Simulation summary

HSE06 on r²SCAN geometries run on InP [F-43m], Te on P's site at the P core of the 90° Shockley partial, Burgers vector 1/6⟨112⟩, line along ⟨110⟩, glide plane (111), core structure: glide set, with the double-period reconstruction, one defect per 16.7 Å of line (remark: the same calculation in r2SCAN missed its lab check in Si; only the best place tried, as it's hardly bound or is repelled; includes the potential of a charged line, which depends on the cell) finished: binding energy to the dislocation (positive if they attract, charge +1) = -0.01 eV
DFT (r2SCAN) run on SiC (silicon carbide) [P63mc], substitutional N on the Si site at the Si-core 30° Shockley partial in the basal plane, 4H polytype, Burgers vector 1/3⟨1-100⟩, line along ⟨11-20⟩, glide plane (0001), core structure: glide set, with its core atoms paired along the line, one defect per 12.3 Å of line (remark: this method missed its lab check in Si) finished: binding energy to the dislocation (positive if they attract, Fermi level at mid-gap, charge 0 at the core and +1 in the bulk) = 3.26 eV, binding energy to the dislocation (positive if they attract, charge +1) = 2.92 eV, binding energy to the dislocation (positive if they attract, charge 0) = 3.29 eV, binding energy to the dislocation (positive if they attract, charge -1) = 3.45 eV
dielectric-dependent r²SCAN hybrid on r²SCAN geometries run on GaN (gallium nitride) [P63mc], O interstitial at a threading edge dislocation, Burgers vector 1/3⟨11-20⟩, line along [0001], glide plane (1-100), core structure: 5/7 ring, one defect per 10.4 Å of line (remark: the same calculation in r2SCAN missed its lab check in Si) finished: binding energy to the dislocation (positive if they attract, charge 0) = 4.18 eV
DFT (PBEsol) run on Nb (niobium) [Im-3m], Os solute substituting for Nb at the screw dislocation with Burgers vector 1/2⟨111⟩, b = 1/2⟨111⟩, line direction ⟨111⟩, defect spacing of 8.5 Å along the line (remark: the same calculation in r2SCAN missed its lab check in other metals; only the best place tried, as it's hardly bound or is repelled) finished: binding energy to the dislocation (positive if they attract) = -0.07 eV
DFT (PBEsol) run on Ru (ruthenium) [P63/mmc], V replacing Ru at the 1/3⟨11-20⟩(0001) edge dislocation, b = 1/3⟨11-20⟩, ξ ∥ ⟨1-100⟩, gliding on (0001), periodic images of the defect 9.3 Å apart along the line (remark: the same calculation in r2SCAN missed its lab check in other metals) finished: binding energy to the dislocation (positive if they attract) = 0.41 eV
HSE06 on r²SCAN geometries run on GaAs [F-43m], B on Ga's site at the As core of the 90° Shockley partial, Burgers vector 1/6⟨112⟩, line along ⟨110⟩, glide plane (111), core structure: glide set, with the double-period reconstruction, one defect per 16.0 Å of line (remark: the same calculation in r2SCAN missed its lab check in Si) finished: binding energy to the dislocation (positive if they attract, charge 0) = 0.43 eV
DFT (r2SCAN) run on GaSb (gallium antimonide) [F-43m], C substituting for Sb at the Ga core of a 30° Shockley partial, Burgers vector 1/6⟨112⟩, line along ⟨110⟩, glide plane (111), core structure: glide set, with its core atoms paired along the line, one defect per 17.3 Å of line (remark: this method missed its lab check in Si; includes the potential of a charged line, which depends on the cell) finished: binding energy to the dislocation (positive if they attract, charge -1) = 0.29 eV
HSE06 on r²SCAN geometries run on Si (silicon) [Fd-3m], Si-site Zr impurity at the Frank partial bounding an extrinsic stacking fault, Burgers vector 1/3⟨111⟩, line along ⟨110⟩, fault plane (111), core structure: 5/7 ring, with every atom fourfold, one defect per 15.4 Å of line (remark: the same calculation in r2SCAN missed its lab check) finished: binding energy to the dislocation (positive if they attract, Fermi level 0.19 eV above the valence band) = 2.32 eV, binding energy to the dislocation (positive if they attract, Fermi level 0.8 eV above the valence band) = 2.25 eV